{"compound": "PtCu₃Sn₄", "space_group": "No. 10", "method": "PET-OMat-S (machine-learned potential)", "bulk modulus K [GPa]": 85}
{"compound": "BePS₃", "system": "free-standing 2D crystal", "method": "revPBE", "electron affinity (EA) [eV]": 3.72}
{"compound": "YInTaNbO₈", "space_group": "No. 3", "method": "r2SCAN", "mass per unit volume [g/cm^3]": 6.734, "nearest-neighbor distance averaged over all atoms [angstrom]": 1.964, "lattice parameter along the a axis [angstrom]": 5.003, "b [angstrom]": 5.746, "c-axis lattice parameter [angstrom]": 5.199, "lattice angle β of the conventional cell [deg]": 92.69}
{"compound": "PtNi₂", "space_group": "No. 71", "system": "-3% [100] uniaxial strain", "method": "optB86b-vdW", "near-Fermi-level density of states (DOS, window half-width ≈ 0.2 eV) [states/eV per atom]": 1.534, "Fermi velocity averaged over the Fermi surface [10⁵ m/s]": 2.676, "degree of spin polarisation around E_F [%]": -66.62, "largest local magnetic moment (spin contribution) [μ_B]": 0.660}